How well do first-principles methods describe PtHgF6 (R-3)?

### Lattice constant c
| source | value | notes |
|---|---|---|
| HSE06 | 14.85 Å | calculated |
| r²SCAN | 14.9 Å | calculated |
| experiment | 14.81 Å | LiSbF6 type, powder |

### Lattice constant a
| source | value | notes |
|---|---|---|
| r²SCAN | 5.127 Å | calculated |
| PBEsol | 5.148 Å | calculated |
| HSE06 | 5.3 Å | calculated |
| experiment | 5.13 Å | LiSbF6 type, powder |
| experiment | 5.132 Å | LiSbF6 type |

### Density
| source | value | notes |
|---|---|---|
| PBEsol | 7.46 g/cm³ | calculated |
| PBE | 6.87 g/cm³ | calculated |
| r²SCAN | 7.49 g/cm³ | calculated |
| r²SCAN+rVV10 | 7.76 g/cm³ | calculated |
| HSE06 | 7.028 g/cm³ | calculated |
| experiment | 7.55 g/cm³ | LiSbF6 type, powder |